Calculated properties

Task: estimate the binary-encounter-Bethe (BEB) theory on G0W0 levels//ωB97X-D3(BJ) result for gaseous i-C4H10 (name: isobutane) (remark: not checked against measurements).
Answer: total electron ionization cross section at 100 eV 11.7 Å², total electron ionization cross section at 200 eV 9.20 Å², total electron ionization cross section at 500 eV 5.34 Å² and total electron ionization cross section at 1000 eV 3.22 Å²

Q: What does RPBE give for a Si dangling bond (backed by three C) near the interface of nitrided SiO2 on the polar faces of 4H-SiC (0.7 Å into the 4H-SiC from interface 1, the Si face, (0001), of 4H-SiC against nitrided SiO2, total charge 0, reaction: Si-H + HF → Si-F + H2) (remark: one path at one site in one model; the products have a lower arrangement; not checked against measurements)?
A: The final-state energy E_FS measured from the neutral passivated site and gas-phase HF at infinite separation is -0.40 eV.

Q: What does PBEsol on rescaled r2SCAN geometries give for a single C atom inserted into amorphous Ti₄₇N₃₃O₂₀ (one cell, lowest-energy site, Ti neighbor distances 2.04, 2.11, 2.12, 2.18, 2.21, 2.24 Å, no zero-point correction) (remark: not checked against measurements; a most stable site has a host atom moved to another place, and a lower one may have been missed; a learned potential made the glass)?
A: The ΔE_sol per atom at the most stable site, referenced to diamond is -0.79 eV.

Task: estimate the ωB97X-D3(BJ) result for the transition state of the gas-phase ligand exchange Co(acac)2 + SiH(CH3)3 → CoH(acac) + Si(CH3)3(OC(CH3)(CHC(CH3)(O))) (quartet path; acac: acetylacetonate).
Answer: forming Si–O bond length 1.96 Å and Mayer bond order of the forming Si-O bond 0.48